DFT results

[r²SCAN] Nb2V5Cu3 (Pmm2): mean atomic volume = 13.9 Å³/atom
[HSE06] W10O3N15 (Cm): calculated E_gap = 0.87 eV
[r²SCAN+rVV10] Cr4Sb2P3 (Pm, #6): mass density = 5.90 g/cc, energy above the lowest-energy combination of other phases = 60 meV/atom, E_coh = 3.83 eV per atom, density of states at the Fermi level = 0.24 per eV per atom
[r²SCAN] Co2PtCu2 (Pmma, #51): formation energy from the elements = -0.07 eV per atom